TiHg₂Cd (P4/mmm, no. 123) by DFT-r2SCAN (remark: metallic, and in good metals electrons carry most of the heat) → bulk over shear modulus 2.61, longitudinal sound speed 3.19 km/s, transverse sound speed 1.61 km/s, mean sound speed 1.80 km/s, Debye temperature 197 K, minimum lattice thermal conductivity 0.48 W/(m K)
Nd₄S₃Br₆ (C2/c, no. 15) by r²SCAN+rVV10 → bulk over shear modulus 2.84, longitudinal sound speed 3.78 km/s, transverse sound speed 1.85 km/s, mean sound speed 2.08 km/s, Debye temperature 205 K, minimum lattice thermal conductivity 0.46 W/(m K)